Q: What does r2SCAN with spin–orbit coupling give for SnGa2Mn2 in C2/m?
A: The MAE density is 0.26 MJ/m³ and the magnetic anisotropy energy (MAE) is 0.073 meV per magnetic atom.

Task: estimate the r2SCAN with spin–orbit coupling result for Co10HfY in Pmmm.
Answer: MAE density 2.33 MJ/m³, magnetic anisotropy energy (MAE) 0.23 meV per magnetic atom, anisotropy field 5.2 T, hardness parameter κ 1.53 and upper bound on (BH)_max 250 kJ/m³

Task: estimate the r2SCAN with spin–orbit coupling result for Ir4MnY2Si3 in P-4m2.
Answer: MAE density 0.54 MJ/m³ and magnetic anisotropy energy (MAE) 0.57 meV per magnetic atom

Q: What does r2SCAN with spin–orbit coupling give for PtPd5Ni6 in Immm?
A: The MAE density is 0.47 MJ/m³, the magnetic anisotropy energy (MAE) is 0.077 meV per magnetic atom, the anisotropy field is 2.1 T, the hardness parameter κ is 1.36 and the upper bound on (BH)_max is 64 kJ/m³.

Task: estimate the r2SCAN with spin–orbit coupling result for GaZn6Mn in Amm2.
Answer: MAE density 0.010 MJ/m³ and magnetic anisotropy energy (MAE) 0.0074 meV per magnetic atom

Q: What does r2SCAN with spin–orbit coupling give for Al3Ir2CoZr3 in P-62m?
A: The MAE density is 0.029 MJ/m³ and the magnetic anisotropy energy (MAE) is 0.027 meV per magnetic atom.

Q: What does r2SCAN with spin–orbit coupling give for wilhelmkleinite (ZnFe2As2O10H2)?
A: The MAE density is 0.10 MJ/m³ and the magnetic anisotropy energy (MAE) is 0.062 meV per magnetic atom.

Task: estimate the r2SCAN with spin–orbit coupling result for TcRb2Cl6 in I4/mmm.
Answer: MAE density 0.0088 MJ/m³ and magnetic anisotropy energy (MAE) 0.013 meV per magnetic atom

Task: estimate the r2SCAN with spin–orbit coupling result for Cu3Ni12Fe in P4/mmm.
Answer: MAE density -0.16 MJ/m³ and magnetic anisotropy energy (MAE) -0.013 meV per magnetic atom

Q: What does r2SCAN with spin–orbit coupling give for FeMgAc2O6 in C2/m?
A: The MAE density is 1.33 MJ/m³, the magnetic anisotropy energy (MAE) is 1.0 meV per magnetic atom, the anisotropy field is 8.9 T, the hardness parameter κ is 3.46 and the upper bound on (BH)_max is 28 kJ/m³.

Q: What does r2SCAN with spin–orbit coupling give for PdNi3N in Cmmm?
A: The MAE density is 0.66 MJ/m³, the magnetic anisotropy energy (MAE) is 0.074 meV per magnetic atom, the anisotropy field is 8.2 T, the hardness parameter κ is 4.51 and the upper bound on (BH)_max is 8 kJ/m³.

Task: estimate the r2SCAN with spin–orbit coupling result for Cr4HfSc in F222.
Answer: MAE density 2.94 MJ/m³ and magnetic anisotropy energy (MAE) 0.47 meV per magnetic atom

Q: What does r2SCAN with spin–orbit coupling give for Cr2NiRh2 in C2/m?
A: The MAE density is 0.50 MJ/m³ and the magnetic anisotropy energy (MAE) is 0.10 meV per magnetic atom.

Q: What does r2SCAN with spin–orbit coupling give for TiV2Mn3 in P4/mmm?
A: The MAE density is 0.047 MJ/m³ and the magnetic anisotropy energy (MAE) is 0.0047 meV per magnetic atom.

Task: estimate the r2SCAN with spin–orbit coupling result for VSnCaF6 in P-31c.
Answer: MAE density 0.0080 MJ/m³ and magnetic anisotropy energy (MAE) 0.0070 meV per magnetic atom

Q: What does r2SCAN with spin–orbit coupling give for Co3Cr in Pmmn?
A: The MAE density is 0.083 MJ/m³ and the magnetic anisotropy energy (MAE) is 0.0057 meV per magnetic atom.

Task: estimate the r2SCAN with spin–orbit coupling result for Al3CoMn2 in P4/mmm.
Answer: MAE density 0.046 MJ/m³ and magnetic anisotropy energy (MAE) 0.011 meV per magnetic atom

Q: What does r2SCAN with spin–orbit coupling give for NiRh2Pd2 in P-3m1?
A: The MAE density is 1.59 MJ/m³, the magnetic anisotropy energy (MAE) is 0.23 meV per magnetic atom, the anisotropy field is 6.1 T, the hardness parameter κ is 2.16 and the upper bound on (BH)_max is 86 kJ/m³.

Q: What does r2SCAN with spin–orbit coupling give for Mn2Pd9In in P4/mmm?
A: The MAE density is 0.089 MJ/m³ and the magnetic anisotropy energy (MAE) is 0.051 meV per magnetic atom.

Q: What does r2SCAN with spin–orbit coupling give for Fe7SnN2 in P4/mmm?
A: The MAE density is 0.34 MJ/m³, the magnetic anisotropy energy (MAE) is 0.035 meV per magnetic atom, the anisotropy field is 0.47 T, the hardness parameter κ is 0.36 and the upper bound on (BH)_max is 501 kJ/m³.

Q: What does r2SCAN with spin–orbit coupling give for Fe6VSi5 in Immm?
A: The MAE density is 0.10 MJ/m³ and the magnetic anisotropy energy (MAE) is 0.014 meV per magnetic atom.

Task: estimate the r2SCAN with spin–orbit coupling result for SnPd6Mn in P4/mmm.
Answer: MAE density -0.12 MJ/m³ and magnetic anisotropy energy (MAE) -0.091 meV per magnetic atom

Task: estimate the r2SCAN with spin–orbit coupling result for Mn2Ir in Pnma.
Answer: MAE density 5.49 MJ/m³ and magnetic anisotropy energy (MAE) 0.73 meV per magnetic atom

Q: What does r2SCAN with spin–orbit coupling give for Rh2Ni5W in C2/m?
A: The MAE density is 0.93 MJ/m³ and the magnetic anisotropy energy (MAE) is 0.19 meV per magnetic atom.

Q: What does r2SCAN with spin–orbit coupling give for VNi7Sb2As2 in I4/mmm?
A: The MAE density is 0.052 MJ/m³ and the magnetic anisotropy energy (MAE) is 0.058 meV per magnetic atom.

Task: estimate the r2SCAN with spin–orbit coupling result for CrMo2 in Cmcm.
Answer: MAE density 0.0086 MJ/m³ and magnetic anisotropy energy (MAE) 0.0012 meV per magnetic atom

Q: What does r2SCAN with spin–orbit coupling give for MnPO4F in P-1?
A: The MAE density is 0.043 MJ/m³ and the magnetic anisotropy energy (MAE) is 0.021 meV per magnetic atom.

Q: What does r2SCAN with spin–orbit coupling give for KNaMnSi4O10 in P-1?
A: The MAE density is 0.020 MJ/m³ and the magnetic anisotropy energy (MAE) is 0.029 meV per magnetic atom.

Task: estimate the r2SCAN with spin–orbit coupling result for SnCoMg in P4/nmm.
Answer: MAE density 0.46 MJ/m³ and magnetic anisotropy energy (MAE) 0.16 meV per magnetic atom

Task: estimate the r2SCAN with spin–orbit coupling result for GdAg2InO4 in P-3m1.
Answer: MAE density 0.19 MJ/m³ and magnetic anisotropy energy (MAE) 0.15 meV per magnetic atom

Q: What does r2SCAN with spin–orbit coupling give for Pt5Rh in C2/m?
A: The MAE density is 3.40 MJ/m³, the magnetic anisotropy energy (MAE) is 1.9 meV per magnetic atom, the anisotropy field is 22 T, the hardness parameter κ is 5.21 and the upper bound on (BH)_max is 31 kJ/m³.

Q: What does r2SCAN with spin–orbit coupling give for FeW3V4 in P4/mmm?
A: The MAE density is -2.13 MJ/m³ and the magnetic anisotropy energy (MAE) is -0.50 meV per magnetic atom.